Relaxed structures from a DFT study of these cases:
- MoO2Cl2 adsorbed on a full inhibitor layer of ethanol (bound by EtOH + OH* → C2H5O* + H2O; 3.4 per nm²) on amorphous MoO3 with 4.1 OH per nm² (a model of molybdenum's native oxide)
- the reaction [C2H5O]* + MoO2Cl2 → Cl* + [C2H5O]MoO2Cl at a full inhibitor layer of ethanol (bound by EtOH + OH* → C2H5O* + H2O; 3.4 per nm²) on amorphous MoO3 with 4.1 OH per nm² (a model of molybdenum's native oxide)
- the reaction O-H* + MoO2Cl2 → O-MoO2Cl* + HCl at a full inhibitor layer of ethanol (bound by EtOH + OH* → C2H5O* + H2O; 3.4 per nm²) on amorphous MoO3 with 4.1 OH per nm² (a model of molybdenum's native oxide)
- MoO2Cl2 adsorbed on a full inhibitor layer of ethanol (bound by EtOH + OH* → C2H5O* + H2O; 3.4 per nm²), less one molecule per cell, on amorphous MoO3 with 4.1 OH per nm² (a model of molybdenum's native oxide)
- the reaction [C2H5O]* + MoO2Cl2 → Cl* + [C2H5O]MoO2Cl at a full inhibitor layer of ethanol (bound by EtOH + OH* → C2H5O* + H2O; 3.4 per nm²), less one molecule per cell, on amorphous MoO3 with 4.1 OH per nm² (a model of molybdenum's native oxide)
- the reaction O-H* + MoO2Cl2 → O-MoO2Cl* + HCl at a full inhibitor layer of ethanol (bound by EtOH + OH* → C2H5O* + H2O; 3.4 per nm²), less one molecule per cell, on amorphous MoO3 with 4.1 OH per nm² (a model of molybdenum's native oxide)

They can include metastable forms and reference structures, such as a clean host or a free molecule. Learned potentials proposed many of the starting structures, and made any amorphous part.

A slab (C10ClH25Mo25O77), relaxed in r2SCAN+rVV10 with the first 43 atoms held:
138
Lattice="13 0 0 -6.5 11.2583 0 0 0 30" pbc="T T F"
O -2.151 4.494 6
O -0.95 9.185 7.229
O 8.567 1.091 7.396
Mo -2.117 4.834 7.626
O -1.539 6.527 7.747
O 6.435 5.624 7.984
O 9.152 5.327 8.115
O -0.499 4.087 8.322
O 10.257 3.019 8.43
O 5.813 8.746 8.506
O 2.169 2.164 8.592
O 3.189 4.625 8.637
Mo -1.074 8.255 8.609
O 0.763 7.199 8.722
Mo 8.963 1.84 8.828
O 2.924 8.847 8.979
O 7.749 3.328 9.081
Mo 7.602 5.463 9.164
O -2.623 8.65 9.317
O 4.824 2.537 9.488
Mo 2.947 3.269 9.6
O 0.022 9.267 9.84
O 9.829 0.616 9.915
O -0.38 1.605 9.937
O 7.693 7.056 9.885
Mo 1.635 8.255 9.87
Mo -0.291 3.282 9.985
O -5.095 9.765 10.029
O 7.378 1.193 10.089
Mo 6.277 8.704 10.109
O -2.503 11.09 10.23
Mo 6.331 2.698 10.397
O 1.331 3.843 10.587
O 6.424 4.612 10.554
O -1.199 6.78 10.633
O 5.244 7.024 10.683
O 5.21 9.742 10.908
Mo -3.538 9.984 10.949
O 9.081 5.018 10.977
O -1.529 3.874 11.064
O 2.178 7.141 11.236
O 3.85 4.557 11.278
O 2.118 9.838 11.312
O 3.039 2.063 11.434
Mo 9.009 0.251 11.63
O 9.093 2.459 11.692
Mo 4.894 5.779 11.885
O -2.739 8.562 11.969
O 5.98 2.469 12.056
Mo 9.687 4.042 12.28
Mo -1.512 7.214 12.269
O -4.087 10.908 12.347
O 7.061 8.306 12.464
O 10.306 0.191 12.676
O 0.155 7.754 12.723
O 7.54 0.545 12.885
O -2.101 5.678 12.913
O 6.221 5.222 13
Mo 2.773 1.691 13.106
O 0.871 1.946 13.089
O 3.924 6.653 13.098
Mo 1.975 7.201 13.231
O 4.573 0.783 13.509
O 11.084 2.982 13.529
O 8.615 4.353 13.648
O 3.289 3.096 13.88
Mo 6.245 1.24 13.964
O 1.528 5.861 14.163
Mo 7.19 8.345 14.187
O 2.316 8.516 14.23
Mo -0.552 2.12 14.285
O -1.806 7.862 14.388
O 6.415 2.975 14.552
O -4.449 9.312 14.679
Mo 6.801 4.837 14.819
O 7.523 6.655 14.803
O 12.005 0.532 14.917
O 5.757 9.078 14.944
O 2.338 0.745 14.989
O 6.523 0.423 15.407
O 5.317 5.292 15.462
O -0.02 3.034 15.601
H 10.157 4.833 15.638
O -2.31 10.169 15.804
H -1.254 5.561 15.89
H 1.46 9.807 16.012
Mo -2.061 8.244 16.069
O 3.401 10.412 16.137
H 3.629 3.92 16.167
Mo -3.997 10.799 16.255
O 7.637 4.42 16.448
C -2.233 5.395 16.351
Mo 5.179 10.349 16.5
O -2.919 6.649 16.568
O -5.713 10.525 16.652
O -0.563 8.166 16.842
C 2.244 9.817 16.762
H 2.51 8.787 17.018
C 3.592 3.86 17.255
O -3.636 8.998 17.32
H 2.89 3.071 17.526
H -1.622 3.694 17.477
H 2.197 5.431 17.514
H 8.029 7.43 17.521
H 3.876 5.977 17.596
O 5.177 9.062 17.578
H 8.128 0.398 17.704
O 11.727 0.512 17.673
O 3.003 0.635 17.707
O 4.897 3.39 17.697
C -2.089 4.663 17.663
C 3.195 5.172 17.876
Mo 6.535 4.209 18.016
C 1.852 10.624 17.974
H 9.938 4.502 18.13
C -4.558 8.24 18.127
H 0.243 1.671 18.378
H -1.453 5.221 18.354
H 7.628 8.912 18.403
H 0.949 10.177 18.392
O 6.328 5.741 18.698
H 2.634 10.613 18.735
C -0.448 0.914 18.765
H 3.162 5.095 18.964
H 0.127 0.047 19.106
O 7.384 3.25 19.117
H -3.049 7.036 19.087
C -3.869 7.699 19.358
Mo 3.353 0.853 19.524
H 11.087 2.305 19.521
C 11.691 1.47 19.875
H 8.406 7.131 19.945
Cl 5.531 0.602 20.026
O 2.802 2.368 20.013
H -3.487 8.512 19.976
H 11.029 0.701 20.273
O -4.048 10.973 20.377
H -0.664 1.823 20.681

A slab (C10Cl2H26Mo25O77), relaxed in r2SCAN+rVV10 with the first 43 atoms held:
140
Lattice="13 0 0 -6.5 11.2583 0 0 0 30" pbc="T T F"
O -2.151 4.494 6
O -0.95 9.185 7.229
O 8.567 1.091 7.396
Mo -2.117 4.834 7.626
O -1.539 6.527 7.747
O 6.435 5.624 7.984
O 9.152 5.327 8.115
O -0.499 4.087 8.322
O 10.257 3.019 8.43
O 5.813 8.746 8.506
O 2.169 2.164 8.592
O 3.189 4.625 8.637
Mo -1.074 8.255 8.609
O 0.763 7.199 8.722
Mo 8.963 1.84 8.828
O 2.924 8.847 8.979
O 7.749 3.328 9.081
Mo 7.602 5.463 9.164
O -2.623 8.65 9.317
O 4.824 2.537 9.488
Mo 2.947 3.269 9.6
O 0.022 9.267 9.84
O 9.829 0.616 9.915
O -0.38 1.605 9.937
O 7.693 7.056 9.885
Mo 1.635 8.255 9.87
Mo -0.291 3.282 9.985
O -5.095 9.765 10.029
O 7.378 1.193 10.089
Mo 6.277 8.704 10.109
O -2.503 11.09 10.23
Mo 6.331 2.698 10.397
O 1.331 3.843 10.587
O 6.424 4.612 10.554
O -1.199 6.78 10.633
O 5.244 7.024 10.683
O 5.21 9.742 10.908
Mo -3.538 9.984 10.949
O 9.081 5.018 10.977
O -1.529 3.874 11.064
O 2.178 7.141 11.236
O 3.85 4.557 11.278
O 2.118 9.838 11.312
O 3.005 2.076 11.464
Mo 9.037 0.248 11.632
O 9.08 2.431 11.641
Mo 4.899 5.774 11.89
O -2.764 8.535 11.992
O 6.016 2.507 12.071
Mo 9.702 4.004 12.246
Mo -1.553 7.17 12.271
O -4.076 10.921 12.33
O 6.898 8.243 12.459
O 10.332 0.175 12.679
O 0.08 7.744 12.821
O 7.574 0.559 12.891
O -2.062 5.592 12.862
O 6.165 5.174 13.116
O 3.92 6.666 13.061
Mo 2.748 1.738 13.155
O 0.862 1.958 13.211
Mo 1.968 7.31 13.224
O 11.115 2.912 13.38
O 4.63 0.87 13.467
O 8.651 4.316 13.617
Mo 6.287 1.285 13.945
O 3.287 3.159 13.875
O 2.423 8.7 14.061
Mo 7.129 8.354 14.17
Mo -0.632 2.083 14.34
O 1.641 6.061 14.314
O -2.157 7.518 14.478
O -4.54 9.398 14.471
O 6.539 2.962 14.615
Mo 6.902 4.862 14.839
O 7.567 6.664 14.794
O 12.088 0.44 14.949
O 2.487 0.755 14.999
O 5.739 9.032 15.056
O 6.475 0.396 15.394
O -2.121 10.108 15.44
H -1.358 10.725 15.528
O -0.159 3.064 15.628
O 9.998 2.234 15.699
O 0 8.545 15.725
O 5.548 5.173 15.769
Mo -1.625 8.194 15.983
H 2.061 9.01 16.173
Mo -3.928 10.699 16.194
O 8.115 4.395 16.286
O 3.505 10.4 16.408
H 4.033 2.811 16.482
Mo 5.298 10.366 16.629
O -5.622 10.503 16.658
O -3.511 8.747 16.812
H 1.535 10.55 16.832
Mo 9.372 3.202 16.941
C 2.307 9.781 16.898
O -1.466 6.787 17.168
H 8.879 6.817 17.161
H 7.599 8.041 17.231
C 3.826 3.124 17.507
H 3.649 4.201 17.492
H -0.226 5.223 17.531
H 0.562 6.815 17.482
C -4.366 7.823 17.511
O 3.289 0.169 17.591
O 10.649 4.049 17.632
O 11.896 0.612 17.698
H 0.68 1.608 17.703
O 5.433 9.105 17.734
H 2.921 2.622 17.847
C -0.314 6.265 17.844
O -1.225 9.656 18.017
H 5.875 3.408 18.108
H 3.153 8.392 18.333
C 2.455 9.227 18.292
C -0.118 1.358 18.408
O 5.399 1.464 18.367
C 4.997 2.831 18.419
Cl 8.504 1.861 18.524
H 1.471 8.876 18.609
H -0.606 2.294 18.696
C -4.189 7.944 19.004
H 2.776 9.996 18.996
Mo -1.527 11.037 19.022
C -0.475 6.388 19.339
H -3.159 7.727 19.287
H -5.597 10.938 19.292
H -4.438 8.946 19.351
H 4.769 3.094 19.457
H 8.151 7.232 19.505
C 0.4 0.595 19.602
H -0.582 7.433 19.636
H -1.35 5.831 19.677
H 0.407 5.978 19.836
H 1.127 1.207 20.14
O -2.794 10.786 20.105
H 12.588 0.34 20.285
Cl 0.224 10.893 20.497

A slab (C8ClH21Mo24O74), relaxed in r2SCAN+rVV10 with the first 43 atoms held:
128
Lattice="13 0 0 -6.5 11.2583 0 0 0 30" pbc="T T F"
O -2.151 4.494 6
O -0.95 9.185 7.229
O 8.567 1.091 7.396
Mo -2.117 4.834 7.626
O -1.539 6.527 7.747
O 6.435 5.624 7.984
O 9.152 5.327 8.115
O -0.499 4.087 8.322
O 10.257 3.019 8.43
O 5.813 8.746 8.506
O 2.169 2.164 8.592
O 3.189 4.625 8.637
Mo -1.074 8.255 8.609
O 0.763 7.199 8.722
Mo 8.963 1.84 8.828
O 2.924 8.847 8.979
O 7.749 3.328 9.081
Mo 7.602 5.463 9.164
O -2.623 8.65 9.317
O 4.824 2.537 9.488
Mo 2.947 3.269 9.6
O 0.022 9.267 9.84
O 9.829 0.616 9.915
O -0.38 1.605 9.937
O 7.693 7.056 9.885
Mo 1.635 8.255 9.87
Mo -0.291 3.282 9.985
O -5.095 9.765 10.029
O 7.378 1.193 10.089
Mo 6.277 8.704 10.109
O -2.503 11.09 10.23
Mo 6.331 2.698 10.397
O 1.331 3.843 10.587
O 6.424 4.612 10.554
O -1.199 6.78 10.633
O 5.244 7.024 10.683
O 5.21 9.742 10.908
Mo -3.538 9.984 10.949
O 9.081 5.018 10.977
O -1.529 3.874 11.064
O 2.178 7.141 11.236
O 3.85 4.557 11.278
O 2.118 9.838 11.312
O 3.018 2.071 11.47
Mo 9.044 0.247 11.634
O 9.094 2.434 11.651
Mo 4.889 5.779 11.887
O -2.756 8.537 11.979
O 6.02 2.502 12.072
Mo 9.69 4.015 12.259
Mo -1.544 7.18 12.265
O -4.07 10.914 12.337
O 6.995 8.298 12.44
O 10.341 0.166 12.675
O 0.095 7.753 12.796
O 7.582 0.562 12.889
O -2.075 5.614 12.881
O 6.165 5.17 13.086
O 3.92 6.675 13.071
Mo 2.787 1.737 13.166
O 0.9 1.994 13.223
Mo 1.965 7.286 13.225
O 4.65 0.84 13.474
O 11.067 2.918 13.467
O 8.621 4.335 13.608
O 3.351 3.158 13.865
Mo 6.303 1.269 13.959
O 2.354 8.664 14.113
Mo 7.182 8.385 14.162
Mo -0.599 2.131 14.34
O 1.597 6.01 14.27
O -2.08 7.646 14.415
O 6.543 2.948 14.645
O -4.452 9.34 14.555
Mo 6.847 4.883 14.829
O 7.521 6.676 14.8
O 12.046 0.528 14.977
O 2.518 0.761 15.011
O 5.783 9.106 14.999
O 6.494 0.334 15.377
O -0.196 3.112 15.655
O 5.453 5.171 15.697
H -1.29 10.677 15.725
O 9.323 1.937 15.799
O -2.095 10.106 15.764
Mo -1.865 8.081 16.072
O 8.047 4.488 16.296
H 1.525 10.004 16.264
O 3.519 10.331 16.297
Mo -3.911 10.831 16.334
O -0.226 8.35 16.364
H 2.513 8.565 16.53
Mo 5.307 10.349 16.608
O -5.642 10.534 16.682
C 2.385 9.614 16.802
Mo 8.718 2.93 17.021
O -2.003 6.488 17.006
O -3.521 8.793 17.065
H 7.519 8.183 17.274
H -1.082 4.723 17.414
H -0.037 6.159 17.481
H 8.734 6.911 17.479
O 3.103 0.453 17.673
O 11.814 0.551 17.73
H 0.55 1.634 17.692
C -4.507 7.95 17.708
O 5.37 9.047 17.676
C -1.02 5.757 17.755
O 9.988 3.302 18.07
Cl 7.071 1.9 18.174
C 2.257 9.796 18.298
C -0.271 1.424 18.382
H -0.816 2.355 18.552
H 1.335 9.308 18.619
H 2.195 10.851 18.562
H 3.094 9.342 18.828
C -1.278 5.873 19.236
C -4.515 8.204 19.194
H -4.721 9.254 19.403
H -2.269 5.494 19.486
H -5.735 11.146 19.468
H -1.194 6.91 19.568
H -3.554 7.942 19.639
C 0.225 0.813 19.67
H 7.705 7.602 19.664
H -0.539 5.282 19.78
H 0.912 1.506 20.158
H 12.398 0.602 20.348

A molecule (C2ClH5MoO3), relaxed in r2SCAN+rVV10:
12
C2ClH5MoO3
C -0.977 1.376 -0.693
C 0.264 1.051 0.103
O 0.79 -0.22 -0.306
H -1.762 0.645 -0.496
H -0.759 1.382 -1.76
H -1.348 2.362 -0.408
H 1.059 1.777 -0.078
H 0.055 1.024 1.177
Mo 0.603 -1.921 0.393
O 0.186 -2.991 -0.841
O -0.645 -1.898 1.526
Cl 2.533 -2.586 1.383

A slab (C8Cl2H22Mo25O77), relaxed in r2SCAN+rVV10 with the first 43 atoms held:
134
Lattice="13 0 0 -6.5 11.2583 0 0 0 27.5" pbc="T T F"
O -2.151 4.494 6
O -0.95 9.185 7.229
O 8.567 1.091 7.396
Mo -2.117 4.834 7.626
O -1.539 6.527 7.747
O 6.435 5.624 7.984
O 9.152 5.327 8.115
O -0.499 4.087 8.322
O 10.257 3.019 8.43
O 5.813 8.746 8.506
O 2.169 2.164 8.592
O 3.189 4.625 8.637
Mo -1.074 8.255 8.609
O 0.763 7.199 8.722
Mo 8.963 1.84 8.828
O 2.924 8.847 8.979
O 7.749 3.328 9.081
Mo 7.602 5.463 9.164
O -2.623 8.65 9.317
O 4.824 2.537 9.488
Mo 2.947 3.269 9.6
O 0.022 9.267 9.84
O 9.829 0.616 9.915
O -0.38 1.605 9.937
O 7.693 7.056 9.885
Mo 1.635 8.255 9.87
Mo -0.291 3.282 9.985
O -5.095 9.765 10.029
O 7.378 1.193 10.089
Mo 6.277 8.704 10.109
O -2.503 11.09 10.23
Mo 6.331 2.698 10.397
O 1.331 3.843 10.587
O 6.424 4.612 10.554
O -1.199 6.78 10.633
O 5.244 7.024 10.683
O 5.21 9.742 10.907
Mo -3.538 9.984 10.949
O 9.081 5.018 10.977
O -1.529 3.874 11.064
O 2.178 7.141 11.236
O 3.85 4.557 11.278
O 2.118 9.838 11.312
O 2.998 2.076 11.476
Mo 9.015 0.253 11.629
O 9.066 2.447 11.671
Mo 4.899 5.768 11.888
O -2.737 8.557 11.984
O 5.987 2.483 12.061
Mo 9.699 4.019 12.258
Mo -1.525 7.207 12.264
O 7.098 8.226 12.326
O -4.085 10.912 12.333
O 10.293 0.194 12.698
O 0.133 7.78 12.77
O 7.519 0.523 12.851
O -2.093 5.669 12.891
O 6.126 5.136 13.109
O 3.908 6.671 13.068
Mo 2.71 1.729 13.162
O 0.819 1.964 13.154
Mo 1.94 7.162 13.212
O 11.084 3.006 13.438
O 4.572 0.877 13.522
O 8.622 4.384 13.601
O 3.213 3.156 13.893
O 1.48 5.718 13.939
Mo 6.262 1.236 13.955
Mo 7.16 8.361 14.053
Mo -0.59 2.229 14.364
O -1.974 7.737 14.43
O 2.267 8.347 14.402
O -4.477 9.295 14.511
O 6.688 2.888 14.583
O 5.713 9.155 14.689
Mo 6.925 4.829 14.834
O 7.395 6.676 14.811
O 2.343 0.723 15.018
O 12.119 0.639 15.054
H 2.958 9.599 15.215
O 6.462 0.262 15.338
O 0.031 3.265 15.542
O 3.451 10.343 15.655
H -1.446 10.766 15.731
O 5.519 4.921 15.78
O -2.228 10.175 15.832
O 10.313 2.563 16.065
Mo -1.879 8.163 16.104
O 8.136 4.491 16.229
Mo -4.116 10.771 16.315
Mo 5.126 10.238 16.396
O 4.497 2.476 16.514
O -0.276 8.521 16.482
O -5.86 10.363 16.6
Cl 2.714 5.274 16.763
O -2.002 6.546 17.002
O -3.632 8.757 17.027
Mo 9.038 3.068 17.074
O 5.014 8.793 17.249
H 7.439 8.079 17.303
H 1.405 10.883 17.296
O 7.935 1.659 17.416
H -0.022 6.162 17.382
H 0.036 1.586 17.452
H -1.116 4.768 17.45
H 8.706 6.856 17.494
Mo 4.182 3.761 17.56
O 11.503 0.246 17.717
O 2.766 0.373 17.706
C -0.999 5.817 17.733
C 8.433 7.889 17.714
H 5.611 0.467 17.907
C 7.758 0.387 18.062
C -0.671 1.295 18.233
H 11.67 2.144 18.426
O 9.739 3.601 18.521
C 6.378 0.32 18.667
Cl 6.062 4.443 18.679
H 8.54 0.292 18.82
O 3.313 3.078 18.819
H -0.265 10.593 19.115
C -1.158 6.021 19.218
C -4.538 8.167 19.195
H -5.837 11.237 19.28
H 6.249 1.077 19.443
H -4.788 9.208 19.4
C 0.03 0.84 19.489
H -1.015 7.072 19.481
H -2.142 5.692 19.552
H -3.551 7.957 19.61
H -0.403 5.434 19.744
H 7.732 7.531 19.7
H 0.673 1.645 19.849
H 12.313 0.581 20.268

A slab (C8H22Mo24O75), relaxed in r2SCAN+rVV10 with the first 43 atoms held:
129
Lattice="13 0 0 -6.5 11.2583 0 0 0 27.5" pbc="T T F"
O -2.151 4.494 6
O -0.95 9.185 7.229
O 8.567 1.091 7.396
Mo -2.117 4.834 7.626
O -1.539 6.527 7.747
O 6.435 5.624 7.984
O 9.152 5.327 8.115
O -0.499 4.087 8.322
O 10.257 3.019 8.43
O 5.813 8.746 8.506
O 2.169 2.164 8.592
O 3.189 4.625 8.637
Mo -1.074 8.255 8.609
O 0.763 7.199 8.722
Mo 8.963 1.84 8.828
O 2.924 8.847 8.979
O 7.749 3.328 9.081
Mo 7.602 5.463 9.164
O -2.623 8.65 9.317
O 4.824 2.537 9.488
Mo 2.947 3.269 9.6
O 0.022 9.267 9.84
O 9.829 0.616 9.915
O -0.38 1.605 9.937
O 7.693 7.056 9.885
Mo 1.635 8.255 9.87
Mo -0.291 3.282 9.985
O -5.095 9.765 10.029
O 7.378 1.193 10.089
Mo 6.277 8.704 10.109
O -2.503 11.09 10.23
Mo 6.331 2.698 10.397
O 1.331 3.843 10.587
O 6.424 4.612 10.554
O -1.199 6.78 10.633
O 5.244 7.024 10.683
O 5.21 9.742 10.907
Mo -3.538 9.984 10.949
O 9.081 5.018 10.977
O -1.529 3.874 11.064
O 2.178 7.141 11.236
O 3.85 4.557 11.278
O 2.118 9.838 11.312
O 3.004 2.074 11.47
Mo 9.03 0.254 11.631
O 9.07 2.434 11.65
Mo 4.897 5.773 11.886
O -2.733 8.559 11.985
O 5.993 2.482 12.064
Mo 9.682 4.01 12.263
Mo -1.531 7.195 12.265
O 7.116 8.244 12.34
O -4.087 10.916 12.333
O 10.312 0.181 12.694
O 0.129 7.751 12.781
O 7.551 0.547 12.877
O -2.105 5.659 12.892
O 6.151 5.164 13.081
O 3.916 6.683 13.068
Mo 2.728 1.718 13.154
O 0.853 2.007 13.179
Mo 1.958 7.199 13.218
O 11.081 2.976 13.423
O 4.598 0.818 13.485
O 8.615 4.33 13.611
Mo 6.257 1.256 13.937
O 3.305 3.111 13.898
O 1.545 5.799 14.052
Mo 7.211 8.349 14.068
O 2.299 8.462 14.319
Mo -0.592 2.228 14.359
O -1.983 7.724 14.43
O -4.435 9.296 14.53
O 6.512 2.934 14.604
O 5.769 9.129 14.745
O 7.477 6.663 14.794
Mo 6.825 4.854 14.859
O 12.148 0.632 15.047
O 2.388 0.718 15.01
H 3.006 9.608 15.194
O 6.464 0.339 15.366
O -0.059 3.28 15.566
O 5.407 5.149 15.682
O 3.504 10.318 15.689
H -1.386 10.774 15.728
O -2.173 10.185 15.821
O 10.145 2.465 15.995
Mo -1.823 8.18 16.088
O 7.972 4.437 16.307
Mo -4.061 10.784 16.323
O -0.206 8.544 16.401
Mo 5.18 10.233 16.418
O -5.799 10.389 16.627
O -1.905 6.584 17.024
O -3.562 8.784 17.048
Mo 9.01 3.084 17.096
H 1.552 11.034 17.14
H 7.52 8.043 17.243
O 5.088 8.816 17.318
H 0.086 1.602 17.436
H 0.071 6.288 17.481
H -0.985 4.86 17.579
H 8.821 6.883 17.558
O 11.551 0.269 17.713
O 2.852 0.419 17.688
O 7.94 1.74 17.725
C -4.504 7.912 17.716
C -0.906 5.922 17.816
H 5.737 0.289 17.996
C 7.888 0.341 18.057
C -0.642 1.339 18.207
H 11.694 2.196 18.346
O 9.874 3.745 18.4
C 6.548 0.032 18.677
H 8.71 0.142 18.751
H -0.003 10.219 18.884
C -4.574 8.254 19.183
H 0.697 0.095 19.337
C -1.129 6.185 19.284
H -4.884 9.29 19.324
C 0.026 0.937 19.5
H -1.037 7.251 19.506
H 6.407 0.579 19.609
H -2.113 5.834 19.592
H 7.697 7.608 19.675
H -3.603 8.111 19.661
H 0.619 1.775 19.87
H -0.376 5.651 19.867
H 12.287 0.669 20.256

A slab (C8H22Mo24O75), relaxed in r2SCAN+rVV10 with the first 43 atoms held:
129
Lattice="13 0 0 -6.5 11.2583 0 0 0 27.5" pbc="T T F"
O -2.151 4.494 6
O -0.95 9.185 7.229
O 8.567 1.091 7.396
Mo -2.117 4.834 7.626
O -1.539 6.527 7.747
O 6.435 5.624 7.984
O 9.152 5.327 8.115
O -0.499 4.087 8.322
O 10.257 3.019 8.43
O 5.813 8.746 8.506
O 2.169 2.164 8.592
O 3.189 4.625 8.637
Mo -1.074 8.255 8.609
O 0.763 7.199 8.722
Mo 8.963 1.84 8.828
O 2.924 8.847 8.979
O 7.749 3.328 9.081
Mo 7.602 5.463 9.164
O -2.623 8.65 9.317
O 4.824 2.537 9.488
Mo 2.947 3.269 9.6
O 0.022 9.267 9.84
O 9.829 0.616 9.915
O -0.38 1.605 9.937
O 7.693 7.056 9.885
Mo 1.635 8.255 9.87
Mo -0.291 3.282 9.985
O -5.095 9.765 10.029
O 7.378 1.193 10.089
Mo 6.277 8.704 10.109
O -2.503 11.09 10.23
Mo 6.331 2.698 10.397
O 1.331 3.843 10.587
O 6.424 4.612 10.554
O -1.199 6.78 10.633
O 5.244 7.024 10.683
O 5.21 9.742 10.907
Mo -3.538 9.984 10.949
O 9.081 5.018 10.977
O -1.529 3.874 11.064
O 2.178 7.141 11.236
O 3.85 4.557 11.278
O 2.118 9.838 11.312
O 3.004 2.074 11.463
Mo 9.026 0.253 11.628
O 9.075 2.441 11.665
Mo 4.898 5.769 11.885
O -2.73 8.566 11.983
O 5.993 2.48 12.063
Mo 9.682 4.019 12.269
Mo -1.523 7.21 12.263
O 7.11 8.225 12.341
O -4.093 10.911 12.333
O 10.313 0.187 12.685
O 0.149 7.754 12.752
O 7.545 0.537 12.871
O -2.118 5.692 12.912
Mo 2.715 1.715 13.145
O 0.827 1.977 13.119
O 6.136 5.136 13.087
O 3.912 6.672 13.072
Mo 1.949 7.153 13.217
O 4.576 0.837 13.478
O 11.081 3.02 13.457
O 8.607 4.347 13.61
Mo 6.249 1.234 13.935
O 3.257 3.117 13.896
O 1.499 5.723 13.981
Mo 7.167 8.355 14.07
Mo -0.587 2.2 14.325
O -1.878 7.828 14.423
O 2.25 8.367 14.383
O -4.47 9.284 14.545
O 6.547 2.895 14.618
O 5.715 9.155 14.69
O 7.396 6.669 14.817
Mo 6.817 4.844 14.863
O 12.072 0.608 14.979
O 2.334 0.723 14.991
H 2.89 9.589 15.195
O 6.412 0.264 15.333
O 0.009 3.188 15.558
O 3.399 10.335 15.62
O 5.389 5.063 15.694
H -1.449 10.79 15.706
H -0.668 5.826 15.94
O -2.25 10.231 15.878
O 10.163 2.462 16.088
Mo -1.927 8.25 16.1
O 7.989 4.456 16.296
Mo -4.164 10.825 16.343
H -1.905 4.689 16.425
Mo 5.064 10.25 16.356
O -0.339 8.474 16.615
O -5.9 10.443 16.595
C -1.36 5.577 16.751
O -2.357 6.622 16.917
H 5.154 2.287 17.113
Mo 8.907 3.02 17.091
O -3.674 8.873 17.091
O 5.001 8.813 17.226
O 7.736 1.643 17.374
H -0.024 1.601 17.535
H 8.473 7.034 17.49
O 11.43 0.264 17.664
O 2.711 0.497 17.697
H 7.426 8.441 17.748
H 0.11 4.564 17.902
C -4.565 8.05 17.884
H 6.383 0.292 18.033
C -0.623 5.359 18.046
C 5.532 2.284 18.137
C 6.679 1.313 18.286
C 12.241 1.267 18.272
H -0.091 6.265 18.34
H 5.839 3.301 18.396
H 11.58 2.108 18.496
O 9.557 3.531 18.572
H 4.711 1.992 18.792
H -1.317 5.071 18.837
H 7.092 1.322 19.299
C -4.148 8.092 19.333
H -5.958 11.139 19.278
C -0.105 0.724 19.521
H -3.148 7.676 19.457
H -4.156 9.117 19.711
H 8.157 7.499 19.932
H 0.509 1.505 19.972
H 12.145 0.405 20.246
